DFT results

Q: What does N12 give for the (100) surface of Sc5AsSe5 (C2/m) (5.7 Å film) (remark: doubtful: it includes the strain energy of another functional's geometry)?
A: The E_surf is 1.3 J/m².

Task: estimate the r2SCAN+rVV10 result for RuRhZnSn (110) (#216) (6.5 Å film).
Answer: E_surf 2.0 J/m²

Q: What does MACE-MPA-0 (machine-learned potential) give for the (110) surface of MgAg2Zn (Fm-3m) (9.0 Å film)?
A: The E_surf is 0.8 J/m².

Q: What does MACE-MPA-0 (machine-learned potential) give for Pt5Ni4 (100) (#12) (8.0 Å film)?
A: The E_surf is 2.0 J/m².

Task: estimate the HSE06 hybrid DFT result for SrCa4Ag2 (001) (#11) (8.2 Å film) (remark: doubtful: it includes the strain energy of another functional's geometry).
Answer: E_surf 0.5 J/m²

Task: estimate the r2SCAN+D3(BJ) result for AlBAs2 (11-20) (#160) (7.3 Å film).
Answer: E_surf 0.8 J/m²

Q: What does HSE06 hybrid DFT give for Hf2CuGe (010) (#11) (7.5 Å film) (remark: doubtful: it includes the strain energy of another functional's geometry)?
A: The E_surf is 2.0 J/m².

Q: What does PET-OMAD-S (machine-learned potential) give for In4GaP3As2 (100) (#44) (4.1 Å film)?
A: The E_surf is 0.5 J/m².

Task: estimate the r2SCAN meta-GGA result for Nd2O2S (10-11) (#164) (6.0 Å film) (remark: doubtful: the cell isn't fully relaxed).
Answer: E_surf 0.8 J/m²

Task: estimate the r2SCAN meta-GGA result for Ta4GaGeC2 (11-20) (#187) (7.9 Å film).
Answer: E_surf 2.5 J/m²

Task: estimate the r2SCAN+SOC result for the (110) surface of RuRhPt2Al4 (P4mm) (6.5 Å film) (remark: doubtful: it includes the strain energy of another functional's geometry).
Answer: E_surf 1.6 J/m²

Q: What does HSE06 hybrid DFT give for the (110) surface of Tl2ReCl2Br4 (C2/m) (5.7 Å film) (remark: not the ground state)?
A: The E_surf is 0.0 J/m².

Task: estimate the DFT (PBEsol) result for Ag3Al4 (10-11) (#166) (7.6 Å film).
Answer: E_surf 1.1 J/m²

Q: What does MACE-MPA-0 (machine-learned potential) give for ZnV2O6 (110) (#38) (7.4 Å film)?
A: The E_surf is 0.4 J/m².

Task: estimate the DFT (PBEsol) result for MnN (100) (#87) (11.1 Å film).
Answer: E_surf 1.4 J/m²

Q: What does optB88-vdW give for the (001) surface of TiSe2 (Fd-3m) (12.6 Å film) (remark: doubtful: it includes the strain energy of another functional's geometry)?
A: The E_surf is 0.5 J/m².

Task: estimate the MS-B86bl result for TiNb2Mo3 (101) (#123) (12.0 Å film) (remark: doubtful: it includes the strain energy of another functional's geometry).
Answer: E_surf 2.8 J/m²

Q: What does DFT-LDA give for KMnTe2 (100) (#119) (10.7 Å film) (remark: doubtful: it includes the strain energy of another functional's geometry)?
A: The E_surf is 0.4 J/m².

Task: estimate the PET-OMat-S (machine-learned potential) result for B2 GdCu (110) (14.6 Å film).
Answer: E_surf 0.7 J/m²

Q: What does mBEEF give for La2Ni2Ga (100) (#127) (10.8 Å film) (remark: doubtful: it includes the strain energy of another functional's geometry)?
A: The E_surf is 1.0 J/m².

Task: estimate the DFT-LDA result for NiCu2Al (11-20) (#160) (7.9 Å film) (remark: doubtful: it includes the strain energy of another functional's geometry).
Answer: E_surf 2.0 J/m²

Q: What does r2SCAN meta-GGA give for Cs2CuAuCl6 (100) (#139) (3.6 Å film)?
A: The E_surf is 0.2 J/m².

Q: What does HISS+SOC give for YRh2B2C (100) (#139) (9.4 Å film) (remark: doubtful: it includes the strain energy of another functional's geometry)?
A: The E_surf is 2.0 J/m².

Task: estimate the PET-OMat-S (machine-learned potential) result for the (001) surface of CoPd2Ni5 (Immm) (15.0 Å film).
Answer: E_surf 2.3 J/m²

Task: estimate the PET-OMat-S (machine-learned potential) result for Fe7Pt6 (10-11) (#166) (8.1 Å film).
Answer: E_surf 1.9 J/m²

Q: What does DFT (PBEsol) give for the (10-10) surface of Pd2InGa (P63/mmc) (10.8 Å film)?
A: The E_surf is 1.7 J/m².

Task: estimate the r2SCAN+D4 result for the (11-20) surface of MgCd2STe2 (P3m1) (11.0 Å film).
Answer: E_surf 0.4 J/m²

Task: estimate the DFT (PBEsol) result for the (100) surface of MnAgZn (P4/nmm) (6.9 Å film) (remark: doubtful).
Answer: E_surf 1.7 J/m²

Task: estimate the HSE06 hybrid DFT result for Y3Cu4Zn2 (010) (#12) (8.5 Å film) (remark: doubtful: it includes the strain energy of another functional's geometry).
Answer: E_surf 1.2 J/m²

Q: What does HSE06 hybrid DFT give for YScAu2Ga2 (11-20) (#164) (8.8 Å film) (remark: doubtful: it includes the strain energy of another functional's geometry)?
A: The E_surf is 1.5 J/m².

Task: estimate the DFT (PBEsol) result for PrAlGe (110) (#109) (4.4 Å film).
Answer: E_surf 1.1 J/m²

Q: What does MACE-MPA-0 (machine-learned potential) give for the (001) surface of BaCuGa2 (Cmcm) (7.1 Å film)?
A: The E_surf is 0.7 J/m².